- AsGaSc2Ta2 (F222), (010)-plane biaxial strain: +1.6%: PBE energy difference ΔE with respect to the unstrained lattice 6.134 meV per atom, mean in-plane stress σ∥ (positive = tensile) 3.292 GPa